First-principles data

4H-SiC(000-1) with single-bilayer steps and hydrogen passivation everywhere but the reaction site, reaction SiHCl(g) → SiHCl* (addition to dangling bonds; the Si atom bridges the two sites) at an atom of a step's edge and a top atom bonded to it (bare Si and bare C), surface cell area 2.62 nm²
functional: r2SCAN+rVV10
remark: this method missed its lab check on barriers; no saddle was found
activation energy from the start of the reaction path: 0.00 eV

the (102) twin boundary in monoclinic ZrO2
functional: r²SCAN
remark: not checked against measurements
work of separation relative to the crystal's relaxed free surfaces: 1.97 J m-2
perfect-crystal cleavage energy for the planes of the boundary: 2.96 J m-2

W adatom on free-standing monolayer h-BN
functional: HSE
remark: such values missed their lab check
(0/+) CTL above the VBM: 1.68 eV
(+1/0) charge transition level relative to the vacuum level: -4.88 eV
(−/0) CTL above the VBM: 5.07 eV
(0/-1) charge transition level relative to the vacuum level: -1.50 eV

amorphous InGaZnO4 of low density (4.75 g/cm³), O atom (bonded to 3 In; 3.18 Å from the defect) at interstitial H (charge +1; as a hydroxyl; nearest metals In at 2.8 Å, In at 2.8 Å, Ga at 2.8 Å, In at 2.9 Å and Ga at 2.9 Å)
functional: r²SCAN
remark: such values missed their lab check; a learned potential made the glass
C_Q(¹⁷O): 5.47 MHz
electric-field-gradient (EFG) asymmetry η: 0.66